First-principles data

aqueous [Ti(C2H5O7P2)(OH)(H2O)3]⁻ ion, octahedral, doublet, ligand bound by 2 phosphoryl O, protonated at alcohol O and phosphoryl O; ligand, in any protonation state: 1-hydroxyethane-1,1-diphosphonate
functional: B3LYP-D4/C-PCM with no outer waters
shortest Ti–O(phosphoryl) bond length: 2.014 angstrom
longest Ti–O_phosphoryl bond length: 2.035 angstrom
Ti–OH distance: 1.866 angstrom
distance from Ti to the nearest coordinated water oxygen: 2.174 angstrom
longest Ti–water bond distance: 2.216 angstrom